FrLuO2 [P6_3/mmc, hexagonal] by HSE03+SOC => frequency of the lowest Γ-point optical mode (negative values denote imaginary frequencies) 31.67 1/cm
NaAuF6 [R-3] by r2SCAN+D3(BJ)-ATM => frequency of the lowest Γ-point optical mode (negative values denote imaginary frequencies) -46.94 1/cm, ε∞ (isotropic average) 2.746, static refractive index n(0) averaged over directions 1.657, optical anisotropy Δn (ne − no) 0.089
L12 Au3Ni by EAM (force field) => frequency of the lowest Γ-point optical mode (negative values denote imaginary frequencies) 82.92 1/cm
CaO6SiTe [P-6c2, hexagonal] by r2SCAN+D3(BJ)-ATM => frequency of the lowest Γ-point optical mode (negative values denote imaginary frequencies) 64.24 1/cm, ε∞ (isotropic average) 3.200, static refractive index n(0) averaged over directions 1.789, optical anisotropy Δn (ne − no) -0.147